With scalar-relativistic ωB97M-V, we obtain for a pair of neutral O and Cs atoms in vacuum (energies in the center-of-mass system, classical scattering by the repulsive branch of the lowest state identified) (remark: not checked against measurements) a momentum-transfer cross section (at 100 eV) of 3.17 Å², a momentum-transfer cross section (at 300 eV) of 1.94 Å², a momentum-transfer cross section (at 1000 eV) of 0.935 Å² and a momentum-transfer cross section (at 3000 eV) of 0.428 Å². Calculations on an isolated pair of neutral Rh and Cs atoms (lowest electronic state found, classical scattering by the repulsive part of the potential, by centre-of-mass energy) with scalar-relativistic LDA (remark: not checked against measurements) yield a momentum-transfer cross section (at 100 eV) of 5.19 Å², a momentum-transfer cross section (at 300 eV) of 3.48 Å², a momentum-transfer cross section (at 1000 eV) of 1.99 Å² and a momentum-transfer cross section (at 3000 eV) of 1.08 Å².